Calculated properties

According to DFT (PBEsol), the A step (close-packed, with a square microfacet) on the (111) surface of Ni in Fm-3m (unreconstructed, one layer high, from the vicinal (557) surface with terraces 12.0 Å wide) has a drop in ledge energy per repeat length on geometry optimization of 51 meV, a number of missing neighbors within 2.94 Å per step period, in excess of those of the terraces of 2, a period along the step edge of 2.45 Å and a ledge height of 2.00 Å.